Relaxed structures from a DFT study of Si on B's site next to interstitial H in BAs (F-43m)

They can include metastable forms, forms that only their symmetry keeps from distorting, and reference structures, such as a clean host or a free molecule. Many lattices were held, and may come from another functional. Learned potentials proposed many of the starting structures, and made any amorphous part.

A supercell with the defect (108 As, 107 B, 1 H and 1 Si atoms), relaxed in r2SCAN:
217
Lattice="0 14.3535 0 -14.3535 0 0 0 0 14.3535" pbc="T T T"
B -4.792 0.001 -0.001
B -11.921 2.432 0.033
B -7.179 2.394 0.002
B -2.464 2.443 0.005
B -9.55 4.803 0.004
B -4.807 4.807 0.001
B -0.003 4.791 0.003
B -11.96 7.175 0.002
B -7.171 7.182 0.001
B -2.395 7.178 0
B -9.546 9.547 0.001
B -4.787 9.566 -0.001
B 0.001 9.561 -0.001
B -11.91 11.889 0.005
B -7.176 11.959 0
B -9.562 14.35 0.003
As -8.37 1.195 1.2
As -3.603 1.198 1.199
As -10.73 3.623 1.209
As -5.985 3.592 1.198
As -1.199 3.593 1.199
As -13.158 5.983 1.2
As -8.362 5.991 1.198
As -3.592 5.984 1.197
As -10.761 8.368 1.198
As -5.98 8.374 1.196
As -1.196 8.37 1.197
As -13.155 10.751 1.199
As -8.369 10.761 1.197
As -3.593 10.76 1.192
As -1.222 13.132 1.222
As -10.76 13.154 1.199
As -5.983 13.157 1.197
As -13.021 1.332 1.4
B -7.176 0 2.395
B -2.4 0.005 2.4
B -9.556 2.398 2.402
B -4.791 2.395 2.396
B -11.955 4.797 2.402
B -7.175 4.789 2.396
B -2.395 4.787 2.395
B -9.564 7.178 2.396
B -4.783 7.181 2.393
B 0 7.178 2.395
B -11.959 9.563 2.396
B -7.173 9.57 2.393
B -2.39 9.571 2.39
B -14.348 11.953 2.4
B -9.566 11.959 2.395
B -4.782 11.964 2.39
B -0.005 2.443 2.464
B -11.911 14.348 2.465
As -10.726 1.199 3.628
As -5.983 1.197 3.592
As -1.199 1.198 3.603
As -13.155 3.627 3.628
As -8.368 3.593 3.596
As -3.59 3.589 3.59
As -10.761 5.986 3.596
As -5.979 5.983 3.59
As -1.197 5.984 3.592
As -13.157 8.37 3.592
As -8.37 8.374 3.59
As -3.587 8.377 3.587
As -10.765 10.763 3.59
As -5.977 10.766 3.587
As -1.192 10.76 3.593
As -13.156 13.154 3.603
As -8.369 13.156 3.592
As -3.593 13.162 3.593
B -9.546 -0.001 4.807
B -4.787 0.001 4.787
B 0.001 0.001 4.792
B -11.956 2.397 4.797
B -7.175 2.395 4.79
B -2.396 2.395 4.791
B -9.567 4.786 4.789
B -4.785 4.787 4.785
B -0.001 4.807 4.807
B -11.959 7.179 4.79
B -7.175 7.178 4.786
B -2.393 7.181 4.783
B -9.566 9.568 4.785
B -4.783 9.571 4.783
B 0.001 9.566 4.787
B -11.959 11.957 4.791
B -7.173 11.96 4.783
B -2.39 11.964 4.782
As -13.156 1.197 5.987
As -8.364 1.197 5.992
As -3.592 1.197 5.983
As -10.762 3.592 5.988
As -5.982 3.59 5.982
As -1.198 3.592 5.986
As -13.157 5.99 5.992
As -8.372 5.982 5.983
As -3.59 5.983 5.979
As -10.763 8.372 5.982
As -5.98 8.373 5.98
As -1.196 8.374 5.98
As -13.157 10.761 5.983
As -8.37 10.764 5.979
As -3.587 10.766 5.977
As -10.761 13.156 5.986
As -5.98 13.158 5.98
As -1.197 13.157 5.983
B -7.171 -0.001 7.171
B -2.395 0 7.176
B -9.568 2.392 7.181
B -4.789 2.395 7.175
B -0.001 2.394 7.179
B -11.961 4.785 7.181
B -7.178 4.785 7.178
B -2.396 4.789 7.175
B -9.568 7.175 7.178
B -4.786 7.178 7.175
B -0.001 7.182 7.172
B -11.959 9.564 7.175
B -7.175 9.568 7.175
B -2.393 9.57 7.173
B -9.564 11.958 7.175
B -4.783 11.96 7.173
B 0 11.959 7.176
B -11.96 14.352 7.179
As -10.765 1.194 8.375
As -5.992 1.197 8.364
As -1.2 1.196 8.371
As -13.16 3.588 8.375
As -8.376 3.588 8.376
As -3.596 3.593 8.368
As -10.765 5.978 8.376
As -5.983 5.982 8.372
As -1.198 5.991 8.362
As -13.157 8.361 8.364
As -8.372 8.37 8.372
As -3.59 8.374 8.37
As -10.761 10.757 8.368
As -5.979 10.764 8.37
As -1.197 10.762 8.369
As -13.158 13.153 8.371
As -8.362 13.155 8.362
As -3.592 13.156 8.369
B -4.807 -0.001 9.547
B -0.001 9.547 9.547
B -11.969 2.385 9.574
B -7.181 2.392 9.568
B -2.402 2.398 9.556
B -9.574 4.779 9.574
B -4.789 4.786 9.567
B -0.004 4.803 9.55
B -11.961 7.172 9.568
B -7.178 7.175 9.569
B -2.396 7.178 9.565
B -9.567 9.564 9.567
B -4.785 9.568 9.566
B -11.955 11.952 9.556
B -7.175 11.958 9.565
B -2.395 11.959 9.566
B -9.55 14.349 9.55
B -0.003 14.35 9.562
As -3.628 1.199 10.726
As -1.209 3.623 10.731
As -13.155 10.725 10.726
As -10.73 13.144 10.73
As -13.17 1.184 10.768
As -8.375 1.194 10.765
As -10.774 3.58 10.774
As -5.988 3.592 10.762
As -13.16 5.979 10.765
As -8.376 5.978 10.765
As -3.596 5.986 10.761
As -10.762 8.365 10.762
As -5.982 8.372 10.763
As -1.198 8.368 10.761
As -8.368 10.757 10.761
As -3.59 10.763 10.765
As -5.985 13.156 10.761
As -1.199 13.154 10.76
B -0.033 2.432 11.922
B -0.005 11.889 11.911
B -11.921 14.32 11.921
B -2.465 14.348 11.911
B -9.573 2.385 11.969
B -4.797 2.397 11.956
B -11.969 4.78 11.969
B -7.181 4.785 11.961
B -2.402 4.797 11.955
B -9.568 7.172 11.961
B -4.789 7.178 11.959
B -0.001 7.175 11.96
B -11.956 9.556 11.956
B -7.175 9.564 11.959
B -2.396 9.563 11.959
B -9.556 11.952 11.955
B -4.791 11.957 11.959
B -7.179 14.352 11.96
As -1.4 1.332 13.022
As -13.021 12.954 13.022
As -10.768 1.184 13.17
As -5.987 1.197 13.156
As -13.17 3.585 13.17
As -8.375 3.588 13.16
As -3.628 3.627 13.155
As -10.765 5.979 13.16
As -5.992 5.99 13.157
As -1.2 5.983 13.158
As -13.156 8.366 13.157
As -8.364 8.361 13.157
As -3.592 8.37 13.157
As -10.726 10.725 13.155
As -5.983 10.761 13.157
As -1.199 10.751 13.155
As -8.37 13.153 13.158
As -3.603 13.154 13.155
H -13.296 1.059 13.295
Si -14.175 0.179 14.175
B -2.4 11.953 14.349
